Formula & Symmetry & System & Method & Result \\
\hline
cesium hexafluoroniobate & R$\bar{3}$ & - & PBEsol & calculated minimum vertical band gap 5.679 eV \\
AlB2-type yttrium diboride & - & pressure: 12 GPa & PET-OMAD-S (machine-learned potential) & arithmetic mean of the Voigt and Reuss shear moduli 160.1 GPa; Young's modulus (Voigt–Reuss–Hill average) 377.2 GPa; elastic tensor component C$_{11}$ 392.9 GPa; elastic tensor component C$_{12}$ 84.10 GPa; elastic tensor component C$_{13}$ 108.7 GPa; elastic tensor component C$_{33}$ 369.8 GPa \\